the (001) rock-salt TiN surface (8.4-Å-thick slab) was studied in DFT (r2SCAN), where its surface formation energy equals 1.55 J m⁻².
Within SCAN, LaScTa2O8 (Cm) is found to have a calculated largest energy gap near the Fermi level of 3.786 eV and a calculated E_gap (HOMO-LUMO) of 3.786 eV.
Ge(Si) in tetragonal PbSiC2 (P-4m2) (1 of 8 replaced) was studied in vdW-DF2 (remark: doubtful: it includes the strain energy of another functional's geometry), where its energy of substitution equals 1.26 eV.
Within DFT (PBEsol), the (100) surface of AlNbO4 (P21) (14.6 Å film) is found to have a surface formation energy of 1.26 J m⁻².
Within DFT (PBE), Ca(i)^{0} in B1 CaTe (32-site supercell) is found to have a greatest distance moved by any host atom of 0.431 Å.
the (11-20) rhombohedral titanium nickel silicide TiNiSi4 surface (R-3m) (5.5-Å-thick slab) was studied in DFT (PBEsol), where its E_vac − E_F equals 4.69 eV.
the (11-20) trigonal indium aluminum nitride InAlN2 surface (P3m1) (9.9-Å-thick slab) was studied in PBE+rVV10L (remark: doubtful: it includes the strain energy of another functional's geometry), where its surface formation energy equals 1.51 J m⁻².
V(Ge)^{0} in tetragonal sodium aluminum germanide NaAlGe (P4/nmm) (24-site supercell) was studied in DFT (PBE), where its mean outward relaxation of the nearest neighbours around the defect equals -0.078 Å and its greatest distance moved by any host atom equals 0.081 Å.
marcasite CrSb2 was studied in DFT (PBEsol) (remark: not the ground state; doubtful: it relaxed to a cell whose proportions differ from the given one's by over 8%), where its E_form equals 0.11 eV/atom.
the (10-10) trigonal indium aluminum gallium nitride In3AlGa2N6 surface (P31m) (15.2-Å-thick slab) was studied in DFT (r2SCAN), where its conduction band minimum below the vacuum level equals 4.45 eV.
tetragonal LaYB4C4 (P4/m) was studied in DFT (PBEsol), where its ρ_calc equals 4.959 g/cm3, its mean nearest-neighbor separation equals 1.769 Å, its a-axis length equals 5.364 Å, its c-axis lattice parameter equals 3.713 Å, its average distance between Y and its 16 nearest neighbours equals 2.752 Å and its average distance between La and its 16 nearest neighbours equals 2.774 Å.
Within PET-OMat-S (machine-learned potential), tetragonal Co-Pt-Ni compound CoPtNi (I4mm) is found to have a lowest q = 0 optical phonon frequency ν_opt (minus sign if imaginary) of 130.7 cm-1.
Within MACE-MPA-0 (machine-learned potential), the (110) surface of CoNi2Cu (Pmm2) (4.0 Å film) is found to have a surface formation energy of 1.76 J m⁻².
Within DFT (PBE), Hf(Sc) in tetragonal Sc-Sn compound ScSn2 (I41/amd) (Hf doping level: 12.5%) is found to have a mean density of states in a window of roughly ±0.4 eV centred on E_F of 0.445 states/eV per atom.
Within DFT (PBE), the (110) tetragonal lanthanum platinum germanide LaPtGe surface (I41md) (7.6-Å-thick slab) is found to have a mean density of states in a window of roughly ±0.2 eV centred on E_F of 0.742 states/eV per atom.
Within DFT (PBEsol), GaAlAsSb (P3m1) is found to have a volume per atom of 26.0 Å^3/atom.
V(Ta)^{0} (site 2 of 3) in monoclinic zirconium tantalum carbide ZrTa3C4 (P21/m) (32-atom supercell, elemental reference states) was studied in DFT (r2SCAN), where its defect formation energy equals 4.72 eV.
V(Ru)^{0} (site 2 of 2) in hexagonal W-Mo-Ru compound WMoRu6 (P-6m2) (24-site supercell) was studied in RPBE, where its mean density of states in a window of roughly ±0.4 eV centred on E_F equals 1.011 states/eV per atom.
F(O) in cuprite-type Ag2O (1 of 8 replaced) was studied in vdW-DF-cx, where its calculated E_gap (HOMO-LUMO) equals 0.000 eV.
Within rev-vdW-DF2, orthorhombic tantalum niobium nitride TaNbN2 (Imm2) (remark: doubtful: it includes the strain energy of another functional's geometry) is found to have an E_form of -1.36 eV/atom.
Ga substituting for Si (site 1 of 2) in HfSnSi2O8 (I-4m2) (1 in 6) was studied in DFT (PBEsol), where its energy of substitution equals 5.46 eV.
Within PET-OMAD-S (machine-learned potential), hexagonal Pd12ZrGe2Si3 (P-6) (remark: doubtful: the cell and its end members may not have kept one structure) is found to have an enthalpy of mixing ΔH_mix from the P-6 end members Pd4GeSi and Pd4ZrSi of 2.948 meV per atom.
An atomically thin sheet of tetragonal iron sulfide FeS (P4/nmm) (2 monolayers) was studied in DFT (LDA) (remark: doubtful), where its E_vac − E_F equals 4.79 eV.
rhombohedral Cd3SSe2 (R3) was studied in Stillinger-Weber (force field), where its volume per atom equals 26.7 Å^3/atom.